Simulation summary

Calculations on orthorhombic K3RbSeTe4 (Ima2) with MACE-MPA-0 (machine-learned potential) yield an E_f of -0.6 eV/atom.

With PET-OMat-S (machine-learned potential), we obtain for hexagonal La7Pd3 (P63mc) an E_f of -0.5 eV/atom.

With LAK, we obtain for monoclinic Mg3Zn4O7 (Cm) (Cm order with 43% unlike pairs) (remark: doubtful: it includes the strain energy of another functional's geometry) an E_f of -2.3 eV/atom.

Calculations on rhombohedral Hf3Sn3N8 (R3) with BLYP (remark: doubtful: it includes the strain energy of another functional's geometry) yield an E_f of -0.7 eV/atom.

Calculations on hexagonal Al2ZnSnO6 (P-6m2) with GGA-PBEsol yield an E_f of -1.9 eV/atom.

Calculations on triclinic CuFePt2F12 (P-1) with r²SCAN (remark: doubtful: it includes the strain energy of another functional's geometry) yield an E_f of -1.8 eV/atom.

With DFT-LDA, we obtain for rhombohedral ordered Ge1.5Si1.5N4 (R3) (remark: doubtful: it includes the strain energy of another functional's geometry) an E_f of -0.8 eV/atom.

With PET-MAD-S 1.6 (machine-learned potential), we obtain for cubic TlIn (Fd-3m) an E_f of 0.0 eV/atom.

Calculations on orthorhombic ordered Sn0.5Si1.5GeC (Cmm2) with PET-OMAD-S (machine-learned potential) yield an E_f of 0.4 eV/atom.

With GGA-PBEsol, we obtain for cubic MoCo2Al (Fm-3m) (remark: doubtful) an E_f of -0.2 eV/atom.

Calculations on RuRh (R-3m) with GGA-PBE yield an E_f of 0.1 eV/atom.

Calculations on alpha-magnesium antimonide with LAK yield an E_f of -0.3 eV/atom. In experiments on it, the formation enthalpy is -71.7 kcal/mol, or -0.622 eV/atom (298 K).